First-principles data

Crystal; Space group; System; Theory; Remark; Result
gaseous CoMe(CO)3; -; name: tricarbonyl(methyl)cobalt; binary-encounter-Bethe (BEB) theory on Hartree-Fock orbitals with an ωB97M-V threshold; "not checked against measurements; its ionization threshold is unsure; a ground state's spin is unsure"; "total electron-impact ionization cross section at 8 eV 0.0334 Å²; total electron-impact ionization cross section at 10 eV 0.224 Å²; total electron-impact ionization cross section at 12 eV 0.620 Å²; total electron-impact ionization cross section at 15 eV 1.43 Å²; total electron-impact ionization cross section at 20 eV 3.29 Å²"
ordered Hf0.5Zr0.5O2; P21; point defect Bi_Hf, an ordered alloy; r2SCAN with HSE06 band edges; "spin-orbit coupling matters here, and is left out; the host's gap may be too narrow; this method missed its lab check"; "transition level above valence band (+1/-1) 1.95 eV; transition level below conduction band (+1/-1) 3.76 eV"